YCu [Pm-3m, No. 221] was studied in r2SCAN, where its net magnetic moment μ equals 0.00 μB per atom.

Within r2SCAN, RbMn2PTe [I4mm, No. 107] is found to have a calculated direct band gap of 1.24 eV.

LuFeCo5P4 [Amm2, No. 38] was studied in r2SCAN, where its modulus of rigidity equals 114.4 GPa and its Young's modulus equals 291 GPa.

Mn2FeTe3 [Pmmn] was studied in HSE06, where its calculated direct band gap equals 2.20 eV.

Within r²SCAN+rVV10, Cs2CoCrO4 [I-4, No. 82] is found to have an atomic volume of 17.5 Å³ per atom.

InO(OH) [Pmn21] was studied in r²SCAN+rVV10, where its ΔE_f equals -1.63 eV atom⁻¹.

GdPa2Sb3 [P63/mmc] was studied in PBE, where its maximum atomic magnetic moment μ_max equals 6.94 μ_B, its volume magnetization μ_0M equals 0.32 T, its magnitude of the spin polarization at the Fermi level equals 56 % and its ferromagnetic stabilization energy relative to the lowest competing magnetic order equals 0.0 meV per magnetic atom.

KBiP2S6 [P21] was studied in r2SCAN, where its net magnetic moment μ equals 0.00 μB per atom.

Ba2SiSe4 [P2_1/m, No. 11] was studied in HSE06, where its calculated direct band gap equals 3.30 eV.

Within the removal of an element (r²SCAN+U, with a rival that only a learned potential relaxed), in part estimated by learned potentials, LiFeP2O7 [C2, No. 5] (element: Li) is found to have an energy above competing phases after complete Li removal of 107 meV per atom and an energy relative to competing phases after complete removal of lithium of 107 meV per atom.

Pd4Au3Hg [Im-3m, No. 229] was studied in PBE, where its ρ equals 14.87 g/cc, its energy relative to the most stable decomposition products equals -14 meV per atom, its energy of cohesion equals 3.15 eV atom⁻¹ and its total DOS at the Fermi energy equals 0.28 per eV per atom.

Ti3SbH [Pm-3m, No. 221] was studied in PBEsol, where its ρ equals 6.39 g/cc and its total DOS at the Fermi energy equals 1.04 per eV per atom.

Within PBE, cubic double perovskite Sr2ScTaO6 is found to have a ΔE_f of -3.18 eV atom⁻¹.

Within r2SCAN, Nb2AuC [P6_3/mmc, No. 194] is found to have a net magnetic moment μ of 0.00 μB per atom.

Li3BN2 [P4_2/mnm, No. 136] was studied in HSE06, where its calculated direct band gap equals 5.25 eV, its ρ equals 1.79 g/cc and its energy relative to the most stable decomposition products equals -142 meV per atom. As measured, Li3BN2 (α, tetragonal, P42212) has a density of 1.747 g/cm³ (calculated from X-ray cell).

Within r2SCAN, Cs2AuSn [I-42m, No. 121] is found to have a net magnetic moment μ of 0.00 μB per atom.